DFT results

## Mg2Ag5 (C2/c)
DFT (r2SCAN) results
bandwidth of hyperbolic dispersion: 0.00 eV
average interband contribution to Im(ε) in the 800–2500 nm range: 39

## SrCaPtAu (Amm2)
DFT (r2SCAN) results
bandwidth of hyperbolic dispersion: 0.00 eV
average interband contribution to Im(ε) in the 800–2500 nm range: 9.7

## Au3GeBi2 (Imm2)
DFT (r2SCAN) results
bandwidth of hyperbolic dispersion: 0.00 eV
average interband contribution to Im(ε) in the 800–2500 nm range: 64

## La5AgGa4 (P4/mmm)
DFT (r2SCAN) results
bandwidth of hyperbolic dispersion: 0.00 eV
average interband contribution to Im(ε) in the 800–2500 nm range: 43

## Pd6AlSe2 (I4mm)
DFT (r2SCAN) results
bandwidth of hyperbolic dispersion: 0.00 eV
average interband contribution to Im(ε) in the 800–2500 nm range: 43

## Y2Pt4Zn3 (Cmce)
DFT (r2SCAN) results
bandwidth of hyperbolic dispersion: 0.00 eV
average interband contribution to Im(ε) in the 800–2500 nm range: 49

## BaMg2In2 (P4/mmm)
DFT (r2SCAN) results
bandwidth of hyperbolic dispersion: 0.00 eV
average interband contribution to Im(ε) in the 800–2500 nm range: 30

## Ag7Zn5Sn (Imm2)
DFT (r2SCAN) results
bandwidth of hyperbolic dispersion: 0.00 eV
average interband contribution to Im(ε) in the 800–2500 nm range: 66

## Zr2Nb2Rh (I4/mmm)
DFT (r2SCAN) results
bandwidth of hyperbolic dispersion: 0.00 eV
average interband contribution to Im(ε) in the 800–2500 nm range: 57

## La2Ni3Zn5 (P-4m2)
DFT (r2SCAN) results
bandwidth of hyperbolic dispersion: 0.00 eV
average interband contribution to Im(ε) in the 800–2500 nm range: 46

## Sc5RuIn2 (Pbam)
DFT (r2SCAN) results
bandwidth of hyperbolic dispersion: 0.00 eV
average interband contribution to Im(ε) in the 800–2500 nm range: 38

## Ni5ZnB2 (Immm)
DFT (r2SCAN) results
bandwidth of hyperbolic dispersion: 0.00 eV
average interband contribution to Im(ε) in the 800–2500 nm range: 51

## SrBi2Cu2O4Se2 (I4/mmm)
r2SCAN+rVV10 results
bandwidth of hyperbolic dispersion: 0.18 eV
average interband contribution to Im(ε) in the 800–2500 nm range: 6.8

## Ba4Cu3Ga (Pmm2)
DFT (r2SCAN) results
bandwidth of hyperbolic dispersion: 0.00 eV
average interband contribution to Im(ε) in the 800–2500 nm range: 24

## La6Sb2As3Se (C2/m)
r2SCAN+rVV10 results
bandwidth of hyperbolic dispersion: 0.00 eV
average interband contribution to Im(ε) in the 800–2500 nm range: 2.1

## NiAgAl2 (P4/mmm)
DFT (r2SCAN) results
bandwidth of hyperbolic dispersion: 0.00 eV
average interband contribution to Im(ε) in the 800–2500 nm range: 9.1

## Sc5Pd4Sn (P4/mmm)
DFT (r2SCAN) results
bandwidth of hyperbolic dispersion: 0.00 eV
average interband contribution to Im(ε) in the 800–2500 nm range: 28

## TiTaNb2C4 (P2/m)
DFT (r2SCAN) results
bandwidth of hyperbolic dispersion: 0.00 eV
average interband contribution to Im(ε) in the 800–2500 nm range: 14

## Sc6Ir5Ga (Immm)
DFT (r2SCAN) results
bandwidth of hyperbolic dispersion: 0.00 eV
average interband contribution to Im(ε) in the 800–2500 nm range: 73

## YZrPd2 (Amm2)
DFT (r2SCAN) results
bandwidth of hyperbolic dispersion: 0.00 eV
average interband contribution to Im(ε) in the 800–2500 nm range: 37

## Ta5Nb (Cmmm)
DFT (r2SCAN) results
bandwidth of hyperbolic dispersion: 0.00 eV
average interband contribution to Im(ε) in the 800–2500 nm range: 7.3

## LiY3Tl4 (R-3m)
DFT (r2SCAN) results
bandwidth of hyperbolic dispersion: 0.00 eV
average interband contribution to Im(ε) in the 800–2500 nm range: 38

## AgIn2Sn (P-3m1)
DFT (r2SCAN) results
bandwidth of hyperbolic dispersion: 0.00 eV
average interband contribution to Im(ε) in the 800–2500 nm range: 54

## YMgZr2 (P4mm)
DFT (r2SCAN) results
bandwidth of hyperbolic dispersion: 0.00 eV
average interband contribution to Im(ε) in the 800–2500 nm range: 41

## BaNi2Zn3 (Cmcm)
DFT (r2SCAN) results
bandwidth of hyperbolic dispersion: 0.00 eV
average interband contribution to Im(ε) in the 800–2500 nm range: 48

## Ca2Ir4InSn3 (P-4m2)
DFT (r2SCAN) results
bandwidth of hyperbolic dispersion: 0.00 eV
average interband contribution to Im(ε) in the 800–2500 nm range: 39

## ScTaNb4 (P-1)
DFT (r2SCAN) results
bandwidth of hyperbolic dispersion: 0.00 eV
average interband contribution to Im(ε) in the 800–2500 nm range: 59

## Y5PtAg2 (Pbam)
DFT (r2SCAN) results
bandwidth of hyperbolic dispersion: 0.00 eV
average interband contribution to Im(ε) in the 800–2500 nm range: 37

## NiRh2Sn4 (C2/m)
DFT (r2SCAN) results
bandwidth of hyperbolic dispersion: 0.00 eV
average interband contribution to Im(ε) in the 800–2500 nm range: 38

## SrPtAuSn2 (P4/nmm)
DFT (r2SCAN) results
bandwidth of hyperbolic dispersion: 0.00 eV
average interband contribution to Im(ε) in the 800–2500 nm range: 27

## MgZr2Ni9 (P4/mmm)
DFT (r2SCAN) results
bandwidth of hyperbolic dispersion: 0.00 eV
average interband contribution to Im(ε) in the 800–2500 nm range: 30

## Y2TiIr3Si4 (P-4m2)
DFT (r2SCAN) results
bandwidth of hyperbolic dispersion: 0.00 eV
average interband contribution to Im(ε) in the 800–2500 nm range: 31